Crystal & Symmetry & System & Theory & Result \\
\hline
HfZrO4 & Pc & N substitutional on O paired with a Sc substitutional on Hf, polar orthorhombic phase, alternating Hf and Zr (001) planes, +3 charge state, 3-fold coordinated O site, C1 symmetry & r2SCAN meta-GGA & mean distance from N to 2 O neighbours (for the defect's N) 1.360 Å; net spin moment 1 μB \\
monoclinic ZrO2 & - & Al substitutional on Zr paired with a N substitutional on O, net charge +2, oxygen site of coordination number 3, defect symmetry C1 & RPBE at r²SCAN's lattice & mean distance from N to 2 O neighbours (for the defect's N) 1.450 Å; mean distance from Al to 3 O neighbours (for the defect's Al) 1.871 Å \\